As measured, Ca12Al14O33 (I-43d) has a band gap of 6.5 eV (undoped insulator, to cage conduction band). We ran G0W0 from PBE on C12A7 (Ca₁₂Al₁₄O₃₃) (space group I-4) (structure from r2SCAN relaxation) and found that its computed VBM–CBM gap is 3.9 eV.